manganese diffusing through bulk copper
functional: r²SCAN
remark: this method missed its lab check
migration barrier of the Mn_Cu–V_Cu complex: 0.76 eV